crystal, space group, case, method, remark, result
Sr2LaNbO6, I4/m, -, SevenNet-l3i5 (machine-learned potential), without LO-TO splitting, highest Γ-point phonon frequency 743 cm-1
tetragonal YNiAl5, "P4/mmm, tetragonal", -, PBEsol+DMFT, -, highest long-lived on-site d-electron moment in the paramagnetic (PM) phase 0.037 Bohr magnetons; max. d-shell μ_inst 0.962 Bohr magnetons; m*/m_band 1.029
monoclinic TiMoReS6, "Cm, monoclinic", at 4.5 GPa, HSE06+D3(BJ), -, atomic volume 16 Å3/atom
Al4SbAs3, P-43m, -, PET-OMat-S+D3(BJ) (machine-learned potential), -, shear modulus (VRH average) 34.88 GPa; modulus of elasticity (Hill average) 89.23 GPa; maximum zone-centre phonon frequency ω_max of the modelled cell 386.6 cm-1; alloy formation enthalpy from the F-43m parent compounds AlAs and AlSb 24.91 meV per atom; Hill-averaged Poisson ratio 0.279; empirically estimated Vickers hardness 5.267 GPa
tetragonal Cd5S4Te, "I-4m2, tetragonal", -, DFT-PBEsol, -, atomic volume 26 Å3/atom
monoclinic Mg2Cd2Zn2Se5S, "C2, monoclinic", -, DFT-r2SCAN, without LO-TO splitting, highest Γ-point phonon frequency 331 cm-1
cubic Y2CuAl, "Fm-3m, cubic", -, DFT-PBEsol, without LO-TO splitting, highest Γ-point phonon frequency 251 cm-1
AgCu, R-3m, on the lattice of PtCu, optPBE-vdW, -, D(E) averaged from about 0.2 eV below to about 0.2 eV above EF 0.281 states/eV per atom; average Fermi velocity 12.43 10⁵ m/s; Drude plasma energy ħω_p averaged over directions 9.033 eV; free-carrier plasma energy in the ab plane 9.088 eV; c-axis Drude plasma frequency 8.923 eV; direction-averaged ρλ 7.617 10⁻¹⁶ Ω m²
monoclinic GaSBr, "C2/m, monoclinic", -, HSE06+D3, -, calculated band gap 3.5 eV
Nb2Pt, P4/nmm, -, PET-OMat-S (machine-learned potential), -, atomic volume 18 Å3/atom
Mg3CdHg2Se6, C2/m, -, DFT-PBEsol, doubtful, static dielectric constant ε0 10
tetragonal YGaGe2, "P4/mmm, tetragonal", -, MACE-MPA-0 (machine-learned potential), -, formation enthalpy -0.5 eV/atom
orthorhombic Ta2VSi2Ge, "Cmmm, orthorhombic", -, DFT-PBEsol, -, formation enthalpy -0.2 eV/atom
Ni4TeS3, Pm, +0.75% uniaxial strain along [100], DFT (LDA), -, D(E) averaged from about 0.2 eV below to about 0.2 eV above EF 0.728 states/eV per atom
trigonal In3Al3PSb5, "P3m1, trigonal", -, revTPSS, doubtful: it includes the strain energy of another functional's geometry, formation enthalpy -0.1 eV/atom
FeNi3, I4/mmm, -, RPA@PBEsol, doubtful: it includes the strain energy of another functional's geometry, formation enthalpy -0.1 eV/atom